Simulation summary

Task: estimate the HSE06 on r2SCAN geometries result for R3m InGaZnO₄ with 25% of the Zn atoms replaced by Be (3.1×10²¹ cm⁻³) (crystal with Ga and Zn in separate layers, periodic array of neutral dopants, at the undoped r2SCAN lattice, no spin-orbit coupling) (remark: not checked against measurements).
Answer: conduction band velocity normalized to the undoped band's at the level one electron per dopant would reach (corrected for the dopant array's band folding) 0.97, unfolded conduction band (CB) weight at the Fermi level for an electron density equal to the dopant density 95 %, projection of the conduction band onto Be atoms at the Fermi energy for one electron per dopant atom 0.8 % and wavefunction weight of the undoped conduction band on the replaced atom, at the nominal Fermi level for one electron per impurity atom 2.0 %

Q: What does TASK on r2SCAN geometries give for 3C-SiC (F-43m) containing 1.8×10²¹ cm⁻³ of substitutional Bi_C (3.7% of the C sublattice) (periodic array of neutral dopants, at the undoped r2SCAN lattice, no spin-orbit coupling) (remark: not checked against measurements)?
A: The band velocity at the Fermi surface normalized to the undoped band's (corrected for the dopant array's band folding) is 1.03, the fraction of spectral weight remaining in the unfolded band at the Fermi surface (FS) is 71 %, the bismuth admixture in the band at the Fermi energy is 5.1 % and the projected weight of the undoped band on the atom to be replaced, at the Fermi surface is 1.1 %.